Simulation summary

| Crystal | Case | Functional | Remark | Result |
|---|---|---|---|---|
| amorphous InGaZnO₄ with a surface OH density of 6.9 nm⁻² | N atom (bonded to 2 C and Ga, and to Ga of the surface) of intact adsorbed Ga(NMe2)3, 0.86 nm⁻² coverage | PBEsol ΔSCF on r2SCAN+rVV10 geometries | not checked against measurements; one small patch, and a learned potential made the glass; the surface is metastable, as it has a lower form; a bond of the surface opens | core-level N 1s binding-energy shift (relative to N bonded to 2 C and Ga in gaseous Ga(NMe2)3) 0.52 eV |
| hydroxylated anatase TiO₂ (001) facet with 4.7 singly coordinated OH groups per nm² | N atom (bonded to C and N, and to Ti of the surface) of intact adsorbed 1,2,4-triazole, 0.78 nm⁻² coverage | PBEsol ΔSCF on r2SCAN+rVV10 geometries | not checked against measurements; the real surface's full reconstruction is left out | core-level N 1s binding-energy shift (relative to N bonded to C and N in gaseous triazole) -0.12 eV |
| bare Al(111) | N atom (bonded to 2 C and Si, and to Al of the surface) of intact adsorbed SiH3(NMe2), coverage 0.91 per nm² | PBEsol ΔSCF on r2SCAN+rVV10 geometries | not checked against measurements | core-level N 1s binding-energy shift (relative to N bonded to 2 C and Si in gaseous SiH3(NMe2), after adding the adsorbate-free surface's work function) -0.12 eV |
| bare GaAs(110) | N atom (in H3N2; bonded to 2 H and N, and to Ga of the surface) of the adsorbed product of the step N2H4 → NHNH2* + H* (N2H4 dissociates at a bond to H), coverage 0.74 per nm² | PBEsol ΔSCF on r2SCAN+rVV10 geometries | not checked against measurements; the product may have lower forms | N 1s binding energy shift relative to N bonded to 2 H and N in gas-phase N₂H₄ -0.73 eV |
| hydroxylated m-HfO₂(1̄11) with terminal and bridging OH coverages of 2.3 and 2.3 nm⁻² | N atom (in C7H12HfNO; bonded to 2 C and Hf, and to Hf of the surface) of the adsorbed product of the step O-Hf(C5H5)(NMe2)2* + H2O → O-Hf(C5H5)(NMe2)(OH)* + HNMe2 (earlier: HfCp(NMe2)3 binds at O-H and loses NMe2 as HNMe2), 0.76 nm⁻² coverage | PBEsol ΔSCF on r2SCAN+rVV10 geometries | not checked against measurements; the product may have lower forms | N 1s binding-energy shift relative to gas-phase HfCp(NMe2)3 (N bonded to 2 C and Hf), averaged over 3 atoms of this kind 0.19 eV |
| c-BN | vanadium substituting for B, charge +2, atom: N with 3 B at 1.59 Å and 1 V at 1.75 Å, 1.7 Å from the defect | HSE06 ΔSCF on r2SCAN geometries | such values missed their lab check | change in nitrogen 1s binding energy from its perfect-crystal value 1.59 eV |
| periclase (MgO) | B substituting for Mg adjacent to N substituting for O, charge 0, atom: N with 1 B at 1.41 Å and 5 Mg at 2.12 to 2.28 Å, part of the defect | r2SCAN ΔSCF | such values missed their lab check | N 1s core-level binding energy shift relative to substitutional N on the O site in charge state -1 2.48 eV; N 1s initial-state CLS vs. N_O (q = -1) 2.24 eV; final-state relaxation contribution to the N 1s BE shift (reference: N on the O sublattice at charge -1) 0.24 eV |
| 1 ML H(fcc)/Ru(0001) | N atom (in C12H31MoN4, which has no bond to the surface; bonded to C and Mo; one of 2 alike) of reacted Mo(NtBu)2(NMe2)2 (turned into C12H31MoN4 (with H from the slab, with no bond to the surface)), 0.63 nm⁻² coverage | PBEsol ΔSCF on r2SCAN+rVV10 geometries | not checked against measurements; other products may be lower; a charge-transfer final state, so the main line may lie higher | core-level N 1s binding-energy shift (relative to N bonded to C and Mo in gaseous Mo(NtBu)2(NMe2)2, after adding the adsorbate-free surface's work function) 0.56 eV |
| (1̄11)-oriented monoclinic ZrO₂ after surface hydroxylation (4.5 × 10¹⁴ OH/cm² in bridging sites) | N atom (in C16H41HfN4; bonded to 2 C and Hf; N-C 1.46 to 1.47 Å, N-Hf 2.03 Å) of reacted Hf(NEt2)4 (turned into C16H41HfN4 (with H from the slab, on O)), 0.56 nm⁻² coverage | HSE06 ΔSCF on r2SCAN+rVV10 geometries | not checked against measurements; other products may be lower | ΔBE(N 1s) relative to N bonded to 2 C and Hf in Hf(NEt2)4(g) -0.31 eV |
| β-Si3N4(0001) with 6.0 NH2 and 6.0 NH per nm² | N atom (in a molecule with no bond to the surface; bonded to 2 C and Ti; accepting an H bond from N; one of 4 alike) of intact adsorbed Ti(NMe2)4, coverage 0.67 per nm² | r2SCAN ΔSCF on r2SCAN+rVV10 geometries | not checked against measurements | shift in nitrogen 1s binding energy from that of nitrogen bonded to 2 C and Ti in gaseous tetrakis(dimethylamino)titanium -0.65 eV; initial-state part of the N 1s shift (relative to N bonded to 2 C and Ti in gaseous Ti(NMe2)4) 0.17 eV; final-state (screening) part of the N 1s shift (relative to N bonded to 2 C and Ti in gaseous Ti(NMe2)4) -0.82 eV |
| amorphous SiO₂ with a surface OH density of 4.1 nm⁻² | N atom (in C2H8NSi; bonded to H, C and Si; accepting an H bond from O) of the adsorbed product of the step O-SiH2(NEt2)* → O-SiH2(NHEt)* + CH2=CH2 (earlier: SiH2(NEt2)2 binds at O-H and loses NEt2 as HNEt2), 0.69 nm⁻² coverage | PBEsol ΔSCF on r2SCAN+rVV10 geometries | not checked against measurements; one small patch, and a learned potential made the glass; the surface is metastable, as it has a lower form; the product may have lower forms | core-level N 1s binding-energy shift relative to N bonded to 2 C and Si in gaseous SiH2(NEt2)2 0.84 eV |
| clean AlN(101̄0) | N atom (bonded to 2 C and Si, and to Al of the surface) of intact adsorbed SiH3(NMe2), 1.08 nm⁻² coverage | r2SCAN ΔSCF on r2SCAN+rVV10 geometries | not checked against measurements; at best metastable, as a reacted form is lower | core-level N 1s binding-energy shift (relative to N bonded to 2 C and Si in gaseous SiH3(NMe2)) -0.42 eV; initial-state part of the N 1s shift (relative to N bonded to 2 C and Si in gaseous SiH3(NMe2)) 1.42 eV; final-state (screening) part of the N 1s shift (relative to N bonded to 2 C and Si in gaseous SiH3(NMe2)) -1.84 eV |